Computed values

When layered hexagonal (held flat) AlN with Mg on 16.7% of the cation sites and Hf on 16.7% of the cation sites (clamped to the wurtzite phase's (0001) plane at +3% biaxial strain, one quasi-random Al32Mg8Hf8N48 cell) is calculated with HSE06 on r²SCAN+rVV10 geometries (remark: not checked against measurements), the E_VBM − E_VBM(wurtzite film), aligned at the anions is 0.57 eV and the lowest unoccupied eigenvalue with the wurtzite film's set to zero (anion alignment) is -0.55 eV.
When layered hexagonal (held flat) GaN with Mg on 8.33% of the cation sites and Si on 8.33% of the cation sites (clamped to the wurtzite phase's (0001) plane at +2% biaxial strain, one quasi-random Ga40Mg4Si4N48 cell) is calculated with HSE06 on r²SCAN+rVV10 geometries (remark: not checked against measurements), the E_VBM − E_VBM(wurtzite film), aligned at the anions is 0.44 eV and the lowest unoccupied eigenvalue with the wurtzite film's set to zero (anion alignment) is 0.32 eV.